First-principles data

r²SCAN predicts that InHf2N (P6_3/mmc) (remark: without scattering by electrons; metallic, and in good metals electrons carry most of the heat; the lattice part leaves out scattering by electrons, so may be too high) has a Wiedemann–Franz electronic thermal conductivity at 300 K of 31.00 W m-1 K-1, a lattice thermal conductivity along the a axis at 300 K from the Boltzmann transport equation with r2SCAN of 21.76 W m-1 K-1, a lattice thermal conductivity along the b axis at 300 K (BTE, r2SCAN) of 21.76 W m-1 K-1, a c-axis phonon thermal conductivity κph at T = 300 K (Boltzmann transport equation, r²SCAN meta-GGA) of 11.62 W m-1 K-1, an average lattice thermal conductivity κL at 300 K without isotope scattering (Boltzmann transport equation, r2SCAN) of 19.42 W m-1 K-1 and a r2SCAN Boltzmann-transport lattice thermal conductivity κl along the best-conducting direction at 300 K of 21.76 W m-1 K-1.
r2SCAN+rVV10 gives ZrTe4 (P4/mcc) (remark: without scattering by electrons; metallic, and in good metals electrons carry most of the heat; the lattice part leaves out scattering by electrons, so may be too high) an electronic thermal conductivity at 300 K from the Wiedemann–Franz law (r2SCAN) of 8.10 W m-1 K-1, a lattice thermal conductivity along the a axis at 300 K from the Boltzmann transport equation with r2SCAN of 3.82 W m-1 K-1, a lattice thermal conductivity along the b axis at 300 K (BTE, r2SCAN) of 3.82 W m-1 K-1, a c-axis phonon thermal conductivity κph at T = 300 K (Boltzmann transport equation, r²SCAN meta-GGA) of 6.18 W m-1 K-1, an average lattice thermal conductivity κL at 300 K without isotope scattering (Boltzmann transport equation, r2SCAN) of 4.71 W m-1 K-1 and a r2SCAN Boltzmann-transport lattice thermal conductivity κl along the best-conducting direction at 300 K of 6.18 W m-1 K-1.